| formula | space group | case | theory | remark | calculated band gap [eV] |
|---|---|---|---|---|---|
| aluminum monoxide | Imm2, no. 44 | biaxially strained by -3% in the (010) plane | PBE0 | - | 3.69 |
| CoNi3Sn2 | P-3m1, no. 164 | (0001) plane strained biaxially by -3.6%, remaining dimensions unchanged | HSE06 | - | 0.00 |
| Co2Pt3Ni2 | I4mm, no. 107 | ε = +2.4% along [110], all other strain components zero | HSE06 | doubtful: the cell isn't fully relaxed | 0.00 |
| Co2CuAl3 | P4/mmm, no. 123 | biaxially strained by -0.75% in the (100) plane | HSE06 | - | 0.00 |